Calculated properties

Task: estimate the RPBE + transition-state theory with a kT/h prefactor result for a threefold-coordinated C atom (Si_3≡C•) near the interface of SiO$_2$ on polar 4H-SiC faces (0.8 Å into the 4H-SiC from interface 2, the C face, (000-1), of 4H-SiC against SiO2, total charge 0, reaction: C-H + HCl → C-Cl + H2) (remark: one path at one site in one model; an end point may not be fully relaxed; the products have a lower arrangement; not checked against measurements).
Answer: decadic logarithm of the ZPVE-corrected rate constant of the reverse reaction in s⁻¹ at 125 °C -3.0 and decadic logarithm of the ZPVE-corrected rate constant of the reverse reaction in s⁻¹ at 400 °C 3.7

Q: What does LC-ωPBE + transition-state theory with a kT/h prefactor give for an As dangling bond (backed by two Ga and one In) near the interface of Al2O3 on In0.5Ga0.5As(110) (1.0 Å into the In0.5Ga0.5As from interface 1, the upper (110) face of In0.5Ga0.5As against Al2O3, total charge 0, reaction: As• + NH3 → As-NH2 + H) (remark: one path at one site in one model; the released atom ends up bonded, not free; an end point may not be fully relaxed; more than one step, with one saddle converged; not checked against measurements)?
A: The decadic logarithm of the ZPVE-corrected rate constant of the reverse reaction in s⁻¹ at 125 °C is -0.2 and the decadic logarithm of the ZPVE-corrected rate constant of the reverse reaction in s⁻¹ at 400 °C is 5.4.

Q: What does r2SCAN + transition-state theory with a kT/h prefactor give for threefold-coordinated Si atom bonded to two Si and one O, close to the Al$_2$O$_3$/Si(001) interface (0.6 Å into the Si from interface 2, the lower (001) face of Si against Al2O3, total charge 0, reaction: Si• + HF → Si-F + H) (remark: one path at one site in one model; the released atom ends up bonded, not free; an end point may not be fully relaxed; more than one step, with one saddle converged; not checked against measurements)?
A: The decadic logarithm of the ZPVE-corrected rate constant of the reverse reaction in s⁻¹ at 125 °C is -9.3 and the decadic logarithm of the ZPVE-corrected rate constant of the reverse reaction in s⁻¹ at 400 °C is 0.0.

Q: What does LC-ωPBE + transition-state theory with a kT/h prefactor give for a Si dangling bond (backed by three O) near the interface of SiO2 on Si(001) (3.1 Å into the amorphous SiO2 from interface 1, total charge 0, reaction: Si• + H2O → Si-OH + H) (remark: one path at one site in one model; the bonds that change differ from those named; the released atom ends up bonded, not free; not checked against measurements)?
A: The decadic logarithm of the ZPVE-corrected rate constant of the reverse reaction in s⁻¹ at 125 °C is -8.0 and the decadic logarithm of the ZPVE-corrected rate constant of the reverse reaction in s⁻¹ at 400 °C is 0.8.

Task: estimate the HISS + transition-state theory with a kT/h prefactor result for a regular Al-Sn bond near the interface of amorphous Al$_2$O$_3$ on SnO(001) (0.7 Å into the SnO from interface 1, total charge 0, reaction: Al-Sn + HF → Al-F + H-Sn) (remark: one path at one site in one model; may include a change elsewhere in the stack; more than one step, with one saddle converged; the end differs between HSE06 and r2SCAN; not checked against measurements).
Answer: decadic logarithm of the ZPVE-corrected rate constant of the reverse reaction in s⁻¹ at 125 °C -13.0 and decadic logarithm of the ZPVE-corrected rate constant of the reverse reaction in s⁻¹ at 400 °C -2.2

Task: estimate the HISS + transition-state theory with a kT/h prefactor result for a Si dangling bond (backed by one Ge, one O and one Si) near the interface of HfO2/SiO2 on Si0.5Ge0.5(001) strained to Si (0.4 Å into the Si0.5Ge0.5 from interface 4, the lower (001) face of Si0.5Ge0.5 against SiO2, total charge 0, reaction: Si-H + H′2 → Si-H′ + HH′) (remark: one path at one site in one model; the products have a lower arrangement; the same calculation in HSE06 missed its lab check).
Answer: decadic logarithm of the ZPVE-corrected rate constant of the reverse reaction in s⁻¹ at 125 °C -9.7 and decadic logarithm of the ZPVE-corrected rate constant of the reverse reaction in s⁻¹ at 400 °C -0.2

Task: estimate the HSE06 + transition-state theory with a kT/h prefactor result for a threefold-coordinated Si atom with one dangling bond and three O neighbours, near the interface between SiO$_2$ and Si$_{0.5}$Ge$_{0.5}$(001) strained to the Si lattice (3.6 Å into the amorphous SiO2 from interface 2, total charge 0, reaction: Si• + NH3 → Si-NH2 + H) (remark: one path at one site in one model; the bonds that change differ from those named; an end point may not be fully relaxed; more than one step, with one saddle converged; the products have a lower arrangement; not checked against measurements).
Answer: decadic logarithm of the ZPVE-corrected rate constant of the reverse reaction in s⁻¹ at 125 °C 10.0 and decadic logarithm of the ZPVE-corrected rate constant of the reverse reaction in s⁻¹ at 400 °C 11.4

Q: What does r2SCAN + transition-state theory with a kT/h prefactor give for an O vacancy near the HfO$_2$/Ga-terminated GaAs(001) interface (0.1 Å into the GaAs from interface 1, the upper cation-terminated (001) face of GaAs against HfO2, total charge 0, reaction: the O vacancy + H2 → 2 H on its cations) (remark: one path at one site in one model; the products have a lower arrangement; not checked against measurements)?
A: The decadic logarithm of the ZPVE-corrected rate constant of the reverse reaction in s⁻¹ at 125 °C is -0.6 and the decadic logarithm of the ZPVE-corrected rate constant of the reverse reaction in s⁻¹ at 400 °C is 5.1.

Task: estimate the r2SCAN + transition-state theory with a kT/h prefactor result for oxygen vacancy (V_O) in the vicinity of the Al$_2$O$_3$/GaN(0001) interface (2.7 Å into the amorphous Al2O3 from interface 1, the Ga face, (0001), of GaN against Al2O3, total charge +2, reaction: H in the O vacancy + H on a nearby anion → the vacancy + H2) (remark: one path at one site in one model; not checked against measurements).
Answer: decadic logarithm of the ZPVE-corrected rate constant of the reverse reaction in s⁻¹ at 125 °C 6.0 and decadic logarithm of the ZPVE-corrected rate constant of the reverse reaction in s⁻¹ at 400 °C 9.0